Formula	Case	Method	Remark	Result
SiMe3Cl adsorbed on fluorinated bixbyite Y2O3(111), with 9.3 F per nm²	coverage 0.52 per nm², reacted: split into SiC3H9 (on O) and Cl (on Y), 1 Si-Cl bond opened	RPBE-D3//r2SCAN+rVV10	not checked against measurements; one of several forms of this termination; other products may be lower	reactive chemisorption energy, gas-phase reference (negative = exothermic) -1.34 eV
amorphous In-Ga-Zn oxide (In:Ga:Zn = 1:3:6)	O atom (bonded to 2 Ga and 1 Zn; 3.83 Å from the defect) at interstitial H (charge -1; as H on metal; nearest metals Zn at 1.6 Å, Zn at 1.8 Å, Zn at 2.6 Å, Ga at 2.9 Å and Ga at 3.4 Å)	LAK on r2SCAN geometries	such values missed their lab check; a learned potential made the glass; usually not the lowest form at this charge; includes a lasting rearrangement of the glass	¹⁷O C_Q 5.61 MHz
hydroxyl-covered monoclinic HfO2(-111) with OH densities of 2.3 nm⁻² (terminal) and 2.3 nm⁻² (bridging)	surface Hf atom (bonded to 6 O, and to Cl of the adsorbate; 1.8 Å below the adsorbate-free surface's top heavy atom; one of 2 alike) beside intact adsorbed GaCl3, coverage 0.76 per nm²	HSE06 ΔSCF on r2SCAN+rVV10 geometries	its lab check passed, but had no case like this; less sure for a transition metal in a compound	Hf 4f7/2 binding energy shift relative to the substrate peak 0.11 eV
clean (10-10) surface of wurtzite ZnO	Zr atom (in C9H17N2Zr; bonded to 2 N and 5 C, and to 2 O of the surface) of the adsorbed product of the step ZrCp(NMe2)3 → Zr(C5H5)(NMe2)2* + NMe2*, coverage 0.75 per nm²	PBEsol ΔSCF on r2SCAN+rVV10 geometries	its lab check passed, but had no case like this; its calibration, in a metal, may not carry over; the product may have lower forms; less sure for a transition metal in a compound	Zr 3d5/2 binding energy (referenced to the vacuum level of the adsorbate-free surface, calibrated to one measured line) 186.63 eV
4H-SiC	Si-site Mg paired with C-site O (MgSi–OC), 4H polytype, charge -1, Cs symmetry, local vibrational mode: the only one, in a phonon gap	HSE06 at r2SCAN's lattice	its lab check passed, but had no case like this	harmonic wavenumber 667 1/cm
AlN	Al-site Hf paired with Al-site Sc (HfAl–ScAl), charge -1, spin 1, about Cs symmetry, nucleus: N with 3 Al at 1.86 to 1.87 Å, 1 Sc at 2.13 Å and 1 Hf at 2.79 Å, 2.79 Å from the atom with the most spin	HSE	-	isotropic hyperfine parameter A_iso of ¹⁴N 1.48 MHz; nitrogen-14 anisotropic hyperfine parameter (A∥ − a)/2 -0.62 MHz; C_Q(¹⁴N) -1.18 MHz; EFG asymmetry parameter η 0.84; spin density integrated over the atom's Voronoi cell 0.073 electrons; atomic s spin population ρ_s (PAW sphere) 0.001 electrons
bare α-quartz SiO2(0001), closed by siloxane bridges	reaction ZrCl4 → ZrCl3* + Cl* (dissociative adsorption), 1.44 nm² cell	r2SCAN+rVV10	charges from the smooth valence density	q_Bader(reacting Si) at the TS 3.14 e; q_Bader(reacting O) at the TS -1.48 e; q_Bader(reacting Zr) at the TS 2.46 e; q_Bader(reacting Cl) at the TS -0.71 e
clean (100)-oriented TiN surface	surface Ti atom (bonded to H and 5 N; 0.1 Å above the adsorbate-free surface's top heavy atom) beside the adsorbed product of the step H2S → SH* + H* (H2S dissociates at a bond to H), coverage 0.86 per nm²	r2SCAN+rVV10	the product may have lower forms	interatomic distance between bonded Ti and H atoms 1.76 Å; length of the shortest titanium–nitrogen bond 2.09 Å; length of the longest titanium–nitrogen bond 2.22 Å